Simulation summary

RPBE predicts that an O vacancy near the interface of SiO$_{2}$ on the polar faces of 4H-SiC (3.5 Å into the amorphous SiO2 from interface 1, the Si face, (0001), of 4H-SiC against SiO2, total charge 0, reaction: Si-Si + H2 → Si-H + H-Si) (remark: one path at one site in one model; not checked against measurements) has a ΔE$_{IS}$ vs. neutral site + H$_{2}$(g) of 0.60 eV, a transition-state energy relative to the isolated neutral site and gas-phase H$_{2}$ of 2.38 eV and an energy change from the isolated neutral site and gaseous H$_{2}$ to the final state of -0.29 eV.

HISS gives a pristine Si–O bond near the a-SiO$_{2}$/a-InGaZnO$_{4}$ interface (structural model 2) (0.8 Å into the amorphous SiO2 from interface 2, total charge 0, reaction: Si-O + H2 → Si-H + H-O) (remark: one path at one site in one model; an end point may not be fully relaxed; the path dips below its start; not checked against measurements) a ΔE$_{IS}$ vs. neutral site + H$_{2}$(g) of 0.24 eV.

RPBE predicts that an O vacancy near the interfaces of HfO$_{2}$ over SiO$_{2}$ on Si(110) (0.3 Å into the amorphous SiO2 from interface 1, the upper (110) face of Si against SiO2, total charge 0, reaction: Si-Si + H2 → Si-H + H-Si) (remark: one path at one site in one model; not checked against measurements) has a ΔE$_{IS}$ vs. neutral site + H$_{2}$(g) of 0.29 eV, a transition-state energy relative to the isolated neutral site and gas-phase H$_{2}$ of 1.55 eV and an energy change from the isolated neutral site and gaseous H$_{2}$ to the final state of -0.55 eV.

RPBE predicts that oxygen vacancy (V_O) close to the interface between amorphous Al$_{2}$O$_{3}$ and amorphous InGaZnO$_{4}$ (6.4 Å into the amorphous InGaZnO4 from interface 1, total charge 0, reaction: the O vacancy + H2 → 2 H on its cations) (remark: one path at one site in one model; an end point may not be fully relaxed; not checked against measurements) has a ΔE$_{IS}$ vs. neutral site + H$_{2}$(g) of 0.94 eV.

DFT-HSE06 predicts that regular Hf-O bonding site near the all-amorphous interface of HfO$_{2}$ on Al$_{2}$O$_{3}$ (1.3 Å into the amorphous HfO2 from interface 1, total charge 0, reaction: Hf-O + H2 → Hf-H + H-O) (remark: one path at one site in one model; the bonds that change differ from those named; not checked against measurements) has a ΔE$_{IS}$ vs. neutral site + H$_{2}$(g) of 1.32 eV, a transition-state energy relative to the isolated neutral site and gas-phase H$_{2}$ of 1.45 eV and an energy change from the isolated neutral site and gaseous H$_{2}$ to the final state of 0.57 eV.

DFT-r2SCAN predicts that oxygen vacancy (V_O) close to the interface between amorphous HfO$_{2}$ and amorphous In$_{2}$O$_{3}$ (1.0 Å into the amorphous HfO2 from interface 1, total charge 0, reaction: the O vacancy + H2 → 2 H on its cations) (remark: one path at one site in one model; an end point may not be fully relaxed; may include a change elsewhere in the stack; not checked against measurements) has a ΔE$_{IS}$ vs. neutral site + H$_{2}$(g) of 1.05 eV.

r2SCAN+rVV10 gives regular Si-Si bond near the Si$_{4}$O$_{5}$N$_{2}$/Si(001) interface (1.0 Å into the Si from interface 1, total charge 0, reaction: Si-Si + H2 → Si-H + H-Si) (remark: one path at one site in one model; not checked against measurements) a ΔE$_{IS}$ vs. neutral site + H$_{2}$(g) of -0.13 eV, a transition-state energy relative to the isolated neutral site and gas-phase H$_{2}$ of 1.99 eV and an energy change from the isolated neutral site and gaseous H$_{2}$ to the final state of 0.35 eV.

RPBE predicts that near-interfacial oxygen vacancy in the Al$_{2}$O$_{3}$/GaN(0001) system (4.8 Å into the amorphous Al2O3 from interface 1, the Ga face, (0001), of GaN against Al2O3, total charge 0, reaction: the O vacancy + H2 → 2 H on its cations) (remark: one path at one site in one model; not checked against measurements) has a ΔE$_{IS}$ vs. neutral site + H$_{2}$(g) of 1.49 eV, a transition-state energy relative to the isolated neutral site and gas-phase H$_{2}$ of 2.57 eV and an energy change from the isolated neutral site and gaseous H$_{2}$ to the final state of 0.65 eV.

HISS predicts that V_O near the SiO$_{2}$/GaN interface on the polar faces of GaN (0.7 Å into the amorphous SiO2 from interface 1, the Ga face, (0001), of GaN against SiO2, total charge 0, reaction: the O vacancy + H2 → 2 H on its cations) (remark: one path at one site in one model; not checked against measurements) has a ΔE$_{IS}$ vs. neutral site + H$_{2}$(g) of -0.01 eV, a transition-state energy relative to the isolated neutral site and gas-phase H$_{2}$ of 0.47 eV and an energy change from the isolated neutral site and gaseous H$_{2}$ to the final state of -1.47 eV.

DFT-r2SCAN predicts that a regular Si-N bond near the interface of Si3N4 on Si(001) (0.5 Å into the Si from interface 1, total charge 0, reaction: Si-N + H2 → Si-H + H-N) (remark: one path at one site in one model; not checked against measurements) has a ΔE$_{IS}$ vs. neutral site + H$_{2}$(g) of 0.19 eV, a transition-state energy relative to the isolated neutral site and gas-phase H$_{2}$ of 1.67 eV and an energy change from the isolated neutral site and gaseous H$_{2}$ to the final state of 0.16 eV.

r2SCAN+rVV10 predicts that regular In-O bonding site near the all-amorphous interface of Al$_{2}$O$_{3}$ on In$_{3}$GaZn$_{2}$O$_{8}$ (3.3 Å into the amorphous In3GaZn2O8 from interface 2, total charge 0, reaction: In-O + H2 → In-H + H-O) (remark: one path at one site in one model; the bonds that change differ from those named; an end point may not be fully relaxed; not checked against measurements) has a ΔE$_{IS}$ vs. neutral site + H$_{2}$(g) of 0.36 eV.

RPBE gives regular Ga-O bonding site near the all-amorphous interface of HfO$_{2}$ on InGa$_{3}$Zn$_{2}$O$_{8}$ (2.2 Å into the amorphous InGa3Zn2O8 from interface 1, total charge 0, reaction: Ga-O + H2 → Ga-H + H-O) (remark: one path at one site in one model; the bonds that change differ from those named; not checked against measurements) a ΔE$_{IS}$ vs. neutral site + H$_{2}$(g) of 0.86 eV, a transition-state energy relative to the isolated neutral site and gas-phase H$_{2}$ of 2.27 eV and an energy change from the isolated neutral site and gaseous H$_{2}$ to the final state of 0.95 eV.

DFT-r2SCAN predicts that a regular Hf-O bond near the interface of monoclinic HfO2(001) on amorphous SiO2 (0.3 Å into the monoclinic HfO2 from interface 1, total charge 0, reaction: Hf-O + H2 → Hf-H + H-O) (remark: one path at one site in one model; not checked against measurements) has a ΔE$_{IS}$ vs. neutral site + H$_{2}$(g) of 0.02 eV, a transition-state energy relative to the isolated neutral site and gas-phase H$_{2}$ of 1.70 eV and an energy change from the isolated neutral site and gaseous H$_{2}$ to the final state of 1.17 eV.

DFT-r2SCAN gives a regular Ga-O bond near the interface of Al2O3 on Ga-terminated GaAs(001) (0.6 Å into the amorphous Al2O3 from interface 1, the upper cation-terminated (001) face of GaAs against Al2O3, total charge 0, reaction: Ga-O + H2 → Ga-H + H-O) (remark: one path at one site in one model; not checked against measurements) a ΔE$_{IS}$ vs. neutral site + H$_{2}$(g) of 0.60 eV, a transition-state energy relative to the isolated neutral site and gas-phase H$_{2}$ of 1.52 eV and an energy change from the isolated neutral site and gaseous H$_{2}$ to the final state of 1.10 eV.

DFT-HSE06 predicts that a regular silicon-silicon bond near the interface of SiO$_{2}$ on Si$_{0.75}$Ge$_{0.25}$(001) biaxially strained to match silicon (1.6 Å into the Si0.75Ge0.25 from interface 1, total charge 0, reaction: Si-Si + H2 → Si-H + H-Si) (remark: one path at one site in one model; the reactants have a lower arrangement; not checked against measurements) has a ΔE$_{IS}$ vs. neutral site + H$_{2}$(g) of 0.80 eV.

HISS predicts that an O vacancy near the interface of amorphous Al2O3 on bixbyite In2O3(001) (0.1 Å into the bixbyite In2O3 from interface 2, total charge 0, reaction: the O vacancy + H2 → 2 H on its cations) (remark: one path at one site in one model; may include a change elsewhere in the stack; not checked against measurements) has a ΔE$_{IS}$ vs. neutral site + H$_{2}$(g) of 0.92 eV and an energy change from the isolated neutral site and gaseous H$_{2}$ to the final state of 0.34 eV.

HISS gives a regular Zn-O bond near the interface of amorphous Al2O3 on amorphous InGa3Zn2O8 (0.5 Å into the amorphous InGa3Zn2O8 from interface 2, total charge 0, reaction: Zn-O + H2 → Zn-H + H-O) (remark: one path at one site in one model; the H2 is bound to the site; the start is hardly a minimum; not checked against measurements) a ΔE$_{IS}$ vs. neutral site + H$_{2}$(g) of 1.17 eV.

DFT-HSE06 predicts that oxygen vacancy (V_O) close to the interface between amorphous HfO$_{2}$ and amorphous In$_{3}$GaZn$_{2}$O$_{8}$ (1.2 Å into the amorphous In3GaZn2O8 from interface 1, total charge 0, reaction: the O vacancy + H2 → 2 H on its cations) (remark: one path at one site in one model; not checked against measurements) has a ΔE$_{IS}$ vs. neutral site + H$_{2}$(g) of 0.40 eV, a transition-state energy relative to the isolated neutral site and gas-phase H$_{2}$ of 1.49 eV and an energy change from the isolated neutral site and gaseous H$_{2}$ to the final state of -0.05 eV.

RPBE predicts that an O vacancy near the interfaces of Hf$_{0.5}$Zr$_{0.5}$O$_{2}$ over SiO$_{2}$ on Si(001) (0.1 Å into the amorphous Hf0.5Zr0.5O2 from interface 2, the first interface of SiO2 with Hf0.5Zr0.5O2, total charge 0, reaction: the O vacancy + H2 → 2 H on its cations) (remark: one path at one site in one model; not checked against measurements) has a ΔE$_{IS}$ vs. neutral site + H$_{2}$(g) of 1.47 eV, a transition-state energy relative to the isolated neutral site and gas-phase H$_{2}$ of 1.61 eV and an energy change from the isolated neutral site and gaseous H$_{2}$ to the final state of 0.10 eV.

HISS gives a normal near-interfacial Si-Si bond in a nitrided-SiO$_{2}$-on-Si structure ((001) orientation) (1.2 Å into the Si from interface 1, total charge 0, reaction: Si-Si + H2 → Si-H + H-Si) (remark: one path at one site in one model; not checked against measurements) a ΔE$_{IS}$ vs. neutral site + H$_{2}$(g) of 0.08 eV, a transition-state energy relative to the isolated neutral site and gas-phase H$_{2}$ of 2.46 eV and an energy change from the isolated neutral site and gaseous H$_{2}$ to the final state of 0.98 eV.

RPBE predicts that near-interfacial oxygen vacancy in the Al$_{2}$O$_{3}$/Al$_{0.25}$Ga$_{0.75}$N(0001) system (0.8 Å into the amorphous Al2O3 from interface 1, the Ga face, (0001), of Al0.25Ga0.75N against Al2O3, total charge 0, reaction: the O vacancy + H2 → 2 H on its cations) (remark: one path at one site in one model; an end point may not be fully relaxed; not checked against measurements) has a ΔE$_{IS}$ vs. neutral site + H$_{2}$(g) of 1.37 eV.

r2SCAN+rVV10 gives a regular Ga-O bond near the interface of amorphous HfO2 on amorphous InGaZnO4 (1.4 Å into the amorphous InGaZnO4 from interface 2, total charge 0, reaction: among the atoms of Ga-O + H2, a step that breaks Ga-O and H-H and forms Ga-O, In-H, Zn-O and O-H) (remark: one path at one site in one model; not checked against measurements) a ΔE$_{IS}$ vs. neutral site + H$_{2}$(g) of 1.35 eV and an energy change from the isolated neutral site and gaseous H$_{2}$ to the final state of 1.23 eV.

DFT-r2SCAN predicts that regular Hf-O bonding site near the all-amorphous interface of HfO$_{2}$ on InGaZn$_{4}$O$_{7}$ (0.9 Å into the amorphous HfO2 from interface 1, total charge 0, reaction: Hf-O + H2 → Hf-H + H-O) (remark: one path at one site in one model; the reactants have a lower arrangement; not checked against measurements) has a ΔE$_{IS}$ vs. neutral site + H$_{2}$(g) of 1.05 eV.

RPBE predicts that an O vacancy in the interfacial region of orthorhombic Hf$_{0.5}$Zr$_{0.5}$O$_{2}$(100) on amorphous SiO$_{2}$ (1.8 Å into the orthorhombic Hf0.5Zr0.5O2 from interface 1, total charge 0, reaction: the O vacancy + H2 → 2 H on its cations) (remark: one path at one site in one model; not checked against measurements) has a ΔE$_{IS}$ vs. neutral site + H$_{2}$(g) of 0.30 eV, a transition-state energy relative to the isolated neutral site and gas-phase H$_{2}$ of 0.86 eV and an energy change from the isolated neutral site and gaseous H$_{2}$ to the final state of -0.54 eV.